Q: What does r²SCAN give for Fe13Sn3 (space group Pm-3m)?
A: The mean energy of a set of vacancies is 0.68 eV.

Q: What does r²SCAN give for Y2CoAl8 (space group P4/mmm)?
A: The mean energy of a set of vacancies is 1.30 eV.